First-principles data

* Ba2Cu4SnSb3 (space group P-4m2, tetragonal), neutral vacant Ba site, 30-site supercell: r2SCAN meta-GGA density of states within about 0.4 eV of the Fermi energy 0.389 states/eV per atom